{"formula": "P1 Sn3 Zr5", "sg": "P63/mcm", "case": "Bi atom occupying a P lattice site (Bi_{P}), 1 out of 4", "xc": "r²SCAN", "N(E) within ~0.4 eV of E_F [states/eV per atom]": 0.481}
{"formula": "Al2 La8 S3 Sb2 Se1", "sg": "C2/m", "xc": "HSE12s", "calculated band gap E_g [eV]": 0.00}
{"formula": "Pt3 Si1", "sg": "Pnma", "case": "Zn atom occupying a Pt lattice site (Zn_{Pt}) (site 2 of 2), 1 out of 24", "xc": "r²SCAN", "substitution energy E_sub [eV]": 0.32}
{"formula": "PbHfO3 (lead hafnate)", "sg": "C2/m", "case": "(110) face, 11.2 Å thin film", "xc": "r²SCAN+rVV10", "ionization energy [eV]": 5.26}
{"formula": "BeHg3S2Te2", "sg": "Cm", "xc": "r²SCAN", "unit-cell parameter a [Å]": 7.347, "length of lattice vector b [Å]": 4.243, "c-axis lattice parameter [Å]": 14.23, "D_calc [g/cm^3]": 7.068, "mean nearest-neighbour distance [Å]": 2.457, "average distance from Be to the nearest atom [Å]": 2.052}
{"formula": "Cs2PbSbH", "sg": "P21/m", "case": "(010) surface, 9.3 Å film", "xc": "PBEsol", "ionization energy [eV]": 2.73}
{"formula": "PtCu2", "sg": "I41/amd", "case": "(001) surface, 11.1 Å film", "xc": "PBEsol", "calculated band gap E_g [eV]": 0.00}
{"formula": "Mg5Rh4Ga2", "sg": "P-1", "case": "(001) surface, 22.4 Å film", "xc": "HSE06", "remark": "doubtful: it includes the strain energy of another functional's geometry", "surface energy per unit area [J m⁻²]": 1.71}
{"formula": "Co1 Ga1 Mo1", "sg": "F-43m", "case": "W atom occupying a Mo lattice site (W_{Mo}), 1 out of 8", "xc": "BLYP", "remark": "doubtful: it includes the strain energy of another functional's geometry", "substitution energy E_sub [eV]": 0.20}
{"formula": "Ba1 Sb2 Sn1 Zn1", "sg": "Cc", "xc": "r²SCAN", "N(E) within ~0.4 eV of E_F [states/eV per atom]": 0.116}
{"formula": "Mg3Y2Au4", "case": "(10-10) film, about 8 Å thick (on the ordered crystal's own axes), with Pd for the outermost Au", "xc": "PBEsol", "mean nearest-neighbour distance [Å]": 2.728, "thickness t measured between outermost atomic centres [Å]": 6.548, "nearest-neighbour separation between a substitutional atom and the host film [Å]": 2.614}
{"formula": "Pd2AuZn", "sg": "P4/mmm", "case": "Hg substituting for Au, 1 in 8", "xc": "HSE06", "N(E) within ~0.4 eV of E_F [states/eV per atom]": 0.204}
{"formula": "Br10 Hf3 I2 Ti1", "sg": "Cm", "xc": "HSE12s", "largest atomic spin magnetic moment [μ_B]": 1.587}
{"formula": "BaCu2Ga5", "sg": "Immm", "xc": "optPBE-vdW", "N(E) within ~0.2 eV of E_F [states/eV per atom]": 0.341}
{"formula": "Ga1 Ir3 La2", "sg": "R-3m", "case": "neutral Ga-on-Ir antisite defect (Ga_{Ir}), 24-atom host supercell, chemical potentials taken from the elemental phases", "xc": "HSE06", "remark": "doubtful: it includes the strain energy of another functional's geometry", "formation energy E_f [eV]": 0.69}
{"formula": "Ba1 Ga1 Ir2 Sn1", "sg": "P4/nmm", "case": "(100) face, 8.9 Å thin film", "xc": "WC", "N(E) within ~0.2 eV of E_F [states/eV per atom]": 0.525}